Compound & Symmetry & Theory & Calculated energy gap, corrected for any spin-orbit coupling, minus the depth of the self-trapped hole (STH) state measured from the VBM [eV] \\
\hline
H₃KSSi & P2₁/c & derived from HSE06, and from the study of self-trapping (r2SCAN+rVV10, with the carrier's self-interaction removed), with any spin-orbit correction & 3.88 \\